Calculated properties

At the SCAN level, InB₃N₃P (Amm2) shows a density of states N(E) averaged over approximately EF ± 0.2 eV of 0.316 states/eV per atom.

At the DFT (LDA) level, inverse Heusler Mn2CoGe (F-43m) shows a density of states N(E) averaged over approximately EF ± 0.2 eV of 0.849 states/eV per atom, an average electron speed at the Fermi level of 1.275 10⁵ m/s, a DOS spin polarization near EF of 92.27 %, a largest local magnetic moment (spin contribution) of 2.469 μB, an E_MAE (easy axis > 0) of 0.000 meV per atom and a MAE per unit volume (positive for easy-axis anisotropy) of 0.000 MJ/m³.

At the DFT-PBEsol level, the Ti-Au compound TiAu₂ (I4/mmm) (-1.5% biaxial strain in the (110) plane) shows a density of states N(E) averaged over approximately EF ± 0.2 eV of 0.610 states/eV per atom, an average electron speed at the Fermi level of 1.952 10⁵ m/s, a DOS spin polarization near EF of 30.07 %, a largest local magnetic moment (spin contribution) of 0.181 μB and an average in-plane normal stress (+ tensile, − compressive) of -6.430 GPa.

According to r2SCAN+SOC, the Ba-Mg-Ag compound Ba₆MgAg (I4/mmm) has a density of states N(E) averaged over approximately EF ± 0.2 eV of 1.204 states/eV per atom.

According to OFR2, the Co-V compound CoV (Pm-3m) (-1% uniaxial strain along [110]) has a density of states N(E) averaged over approximately EF ± 0.2 eV of 0.724 states/eV per atom, an average electron speed at the Fermi level of 2.808 10⁵ m/s, a DOS spin polarization near EF of 71.68 %, a largest local magnetic moment (spin contribution) of 1.298 μB, a strain energy of 1.010 meV per atom and a uniaxial stress (+ tensile, − compressive) of -2.413 GPa.

According to HSE06+D3(BJ), W₂NbS₃Te₃ (Cm) (+2.4% biaxial strain in the (100) plane, other dimensions held) has a density of states N(E) averaged over approximately EF ± 0.2 eV of 0.245 states/eV per atom.

According to DFT-HSE06, the Ta-Au compound Ta₂Au (C2/m) has a density of states N(E) averaged over approximately EF ± 0.2 eV of 0.589 states/eV per atom.

At the DFT (LDA) level, CsCl-type AlIr (+1% uniaxial strain along [110]) (remark: doubtful) shows a density of states N(E) averaged over approximately EF ± 0.2 eV of 0.325 states/eV per atom and an average electron speed at the Fermi level of 4.030 10⁵ m/s.